Computed values

Formula	Space group	Case	Theory	Result
Sc3SnN2	P63/mmc, no. 194	at 6 GPa	DFT (r2SCAN)	reflectivity at 589 nm 52.18 %; n(589 nm) 2.592; n(193 nm) 1.766; absorption index k at 193 nm 1.931
FeCo5Al4	P4/mmm	at 5 GPa	DFT (r2SCAN)	reflectivity at 589 nm 51.94 %; n(589 nm) 3.382; absorption index k at 589 nm 2.991; n(193 nm) 2.093; absorption index k at 193 nm 1.876